formula  system  functional  remark  result
freestanding (100)-oriented tetragonal ZrO2 (P42/nmc) thin film with a thickness of 8 cation layers  (a, b, c) = (3.6, 3.6, 5.2) Å for indexing, 2:1 F-for-O exchange on both faces, 3 O replaced per face per 37 Å² cell  r²SCAN+rVV10  not checked against measurements; it may have no barrier to the lower form; only metastable  avg. O bond length (O CN = 3, lower-E_vac side) 2.06 Å; average Bader charge Q_B of oxygen with 3 neighbouring cations at the face where the vacuum level is lower -1.30 e
substrate-free film of 3 cation layers cut parallel to (0001) from a wurtzite-type ZnO crystal (P63mc)  2×2 periodicity, ion pairs adsorbed at 2 per 36 Å², OH⁻ on the positive side and H⁺ on the negative side  r²SCAN+rVV10  not checked against measurements  mean d(M–O_3c) at the P⁻ surface 1.90 Å; Bader charge averaged over O atoms bound to 3 cations on the face with negative polarization charge -1.25 e; average M–(μ_3-OH) bond length at the P− surface 2.05 Å; average QTAIM charge of OH with 3 cation neighbors at the surface with negative polarization charge -0.65 e